Calculated properties

We ran r²SCAN+rVV10 on SiH2 adsorbed on Ir(111), with a quarter layer of O in fcc hollows (2×2) (coverage 0.98 per nm², reacted: split into SiH (on Ir and O) and H (on Ir), 1 Si-H bond opened) (remark: not checked against measurements; other products may be lower) and found that its reactive adsorption energy E_ads vs. gas-phase adsorbate (more negative = stronger binding) is -5.87 eV.
We ran CCSD(T)//ωB97X-D3(BJ) on the gas-phase electron–AlHI2 collision process yielding the AlHI⁺ fragment ion, a neutral I atom and 2 free electrons (remark: not checked against measurements) and found that its thermochemical onset at 0 K is 10.55 eV.
We ran r²SCAN+rVV10 on AlCl3 on β-Si3N4(0001) with 6.0 H atoms bonded to surface Si and 6.0 NH groups per nm² (intact molecule, surface coverage 0.67 nm^-2) and found that its energy cost of deforming the surface to its adsorbed geometry is 0.53 eV, its energy cost of distorting the adsorbate from its free geometry to its adsorbed geometry is 0.74 eV, its interaction energy of the strained adsorbate and surface in the distortion/interaction analysis is -2.86 eV, its non-local dispersion part of the adsorption energy is -0.33 eV, its ΔZPE of adsorption is 0.03 eV and its maximum harmonic frequency of the adsorbate is 521 1/cm.
When Sn_Zr in m-ZrO2 (net charge 0 e) is calculated with r2SCAN (remark: such values missed their lab check), the initial-state O 1s BE shift vs. pristine bulk (one atom, 3.6 Å from defect center) is 0.01 eV.